DFT results

Task: estimate the r2SCAN ΔSCF result for a Ga atom (neighbours O at 1.80, 1.83, 1.86 and 1.87 Å; nearest metal Zn at 2.92 Å; 2.41 Å from the defect) at interstitial H (charge +1; as a hydroxyl; nearest metals Ga at 2.4 Å, In at 2.7 Å, Ga at 2.8 Å, Zn at 2.9 Å and Ga at 2.9 Å) in low-density a-InGaZnO4 (ρ = 5.53 g/cm³) (remark: not checked against measurements; a learned potential made the glass; without the cell's charged background, about 0.2 eV higher per unit of positive charge).
Answer: core-level Ga 2p binding-energy shift (relative to its element's mean in the defect-free film) 0.29 eV

Task: estimate the r2SCAN ΔSCF result for a pair made of C replacing O and F replacing O in monoclinic Ga2O3 (charge -1, on the O site with 4 Ga at 1.87 to 2.07 Å and the O site with 3 Ga at 1.84 to 1.94 Å, atom: Ga with 1 C at 1.93 Å, 4 O at 1.96 to 2.08 Å and 1 F at 2.36 Å, 1.9 Å from the defect) (remark: such values missed their lab check, which had only other elements).
Answer: core-level Ga 2p binding-energy shift (relative to the same site in the perfect crystal) -0.95 eV, core-level Ga 2p binding-energy shift (relative to the mean over Ga's sites in the perfect crystal) -1.00 eV, initial-state part of the Ga 2p shift (relative to the same site in the perfect crystal) -0.67 eV and final-state (screening) part of the Ga 2p shift (relative to the same site in the perfect crystal) -0.28 eV

Q: What does HSE06 ΔSCF on r2SCAN geometries give for a Ga atom (neighbours O at 1.81, 1.85, 1.86 and 1.86 Å; nearest metal Ga at 3.15 Å; 3.82 Å from the defect) at an O vacancy (charge +2; the missing O was bonded to 3 In and 1 Ga; nearest metals In at 2.4 Å, In at 2.4 Å, In at 2.7 Å, Ga at 3.0 Å and Ga at 3.5 Å) in amorphous indium gallium oxide with an atomic In:Ga ratio of 3:1 (remark: not checked against measurements; a learned potential made the glass; includes a lasting rearrangement of the glass; without the cell's charged background, about 0.2 eV higher per unit of positive charge)?
A: The core-level Ga 2p binding-energy shift (relative to its element's mean in the defect-free film) is -0.64 eV.

Q: What does r2SCAN ΔSCF give for a pair made of N replacing As and Si replacing Ga in zinc-blende GaAs (charge -1, atom: Ga with 1 N at 1.96 Å and 3 As at 2.44 to 2.54 Å, 2.0 Å from the defect) (remark: such values missed their lab check, which had only other elements; one k-point can split like atoms by about 0.3 eV)?
A: The core-level Ga 2p binding-energy shift (relative to the perfect crystal) is -0.10 eV, the initial-state part of the Ga 2p shift (relative to the perfect crystal) is -0.24 eV and the final-state (screening) part of the Ga 2p shift (relative to the perfect crystal) is 0.14 eV.

Task: estimate the r2SCAN ΔSCF result for a pair made of the H interstitial and a native N interstitial in wurtzite GaN (charge 0, atom: Ga with 4 N at 1.86 to 1.94 Å, 2.8 Å from the defect) (remark: such values missed their lab check, which had only other elements).
Answer: core-level Ga 2p binding-energy shift (relative to the perfect crystal) -0.28 eV, initial-state part of the Ga 2p shift (relative to the perfect crystal) -0.24 eV and final-state (screening) part of the Ga 2p shift (relative to the perfect crystal) -0.04 eV

Task: estimate the r2SCAN ΔSCF result for a Ga atom (with a share of the trapped electrons; neighbours O at 1.91, 1.96 and 1.99 Å; nearest metal Ga at 2.80 Å; 1.75 Å from the defect) at an O vacancy (charge 0; the missing O was bonded to 2 Ga and 2 Zn; nearest metals Ga at 1.5 Å, Ga at 1.7 Å, Zn at 2.5 Å, Zn at 2.6 Å and Ga at 3.3 Å) in amorphous gallium zinc oxide with an atomic Ga:Zn ratio of 5:1 (remark: not checked against measurements; a learned potential made the glass).
Answer: core-level Ga 2p binding-energy shift (relative to its element's mean in the defect-free film) 0.04 eV

Task: estimate the r2SCAN ΔSCF result for a Ga atom (neighbours O at 1.80, 1.82, 1.83 and 1.84 Å; nearest metal Ga at 3.04 Å) in a-InGaZnO (In:Ga:Zn = 1:3:2) (defect-free, quenched sample 1) (remark: not checked against measurements; a learned potential made the glass).
Answer: core-level Ga 2p binding-energy shift (relative to its element's mean in the defect-free film) -0.18 eV